Calculated properties

[transition-state theory on optB88-vdW//r2SCAN+rVV10] a-InGaZnO4 (6.9 OH/nm²), reaction HfCl4 → HfCl3* + Cl* at a full inhibitor layer of aniline (bound by aniline + OH* → C6H6N* + H2O; 4.3 per nm²), 1.16 nm² slab cell, gas phase at 10 Pa (remark: not checked against measurements; an unconfirmed saddle; one patch of a glass that a learned potential made; the slab has a lower form; with estimated vibrations): log10(k/s⁻¹) from the adsorbed state at 250 °C = -4.3
[rev-vdW-DF2 on r2SCAN+rVV10 geometries] porous organosilicate glass (SiCOH) with two methyl groups to three Si (modelled as Si27C18O45H54), one N2 molecule, at one cell's lowest site, centred 2.7 Å from the nearest atom of the undisturbed glass, closest contact N to H 2.78 Å (remark: not checked against measurements; the glass is a bond-switching model): incorporation energy E_inc (free-gas reference, negative means bound) = -0.20 eV